Calculations on substitutional Ca on the W site in BaWO4 (#15) (1 in every 4 substituted) with PBEsol yield a net spin magnetic moment per cell of 0.000 μB and a maximum spin magnetic moment on a single atom of 0.842 μB.
With PBEsol+DMFT, we obtain for YV2Pd9 (#123) a largest long-lived d-shell local moment in the paramagnetic state of 1.487 μB and a largest unscreened (instantaneous) d-shell local moment of 2.327 μB.
With PBEsol, we obtain for the (010) Hf2Mo3Si4 surface (#14) (t_film = 13.4 Å) a surface formation energy of 2.51 J m-2.
With r2SCAN, we obtain for substitutional Li on the Au site in SrMgAu2Ge2 (#12) (1 in every 8 substituted) (remark: doubtful) a D(E) averaged from about 0.4 eV below to about 0.4 eV above EF of 0.388 states/eV per atom.
Calculations on the (100) surface of Y2PdGe2 (P4/mbm) (6.8 Å film) with HSE06 (remark: doubtful) yield a D(E) averaged from about 0.2 eV below to about 0.2 eV above EF of 0.285 states/eV per atom.
Calculations on the (110) low-cristobalite AlPO4 surface (#20) (t_film = 10.2 Å) with r2SCAN yield an ionisation energy of 8.46 eV.
Calculations on the (11-20) ordered Cs1.5Rb0.5KSb surface (#156) (t_film = 15.4 Å) with sX-LDA yield a conduction band minimum below the vacuum level of 2.30 eV.
Calculations on substitutional As on the Si site in GdMnSi (#129) (1 in every 8 substituted) with r2SCAN yield a substitution energy E_sub of -1.71 eV.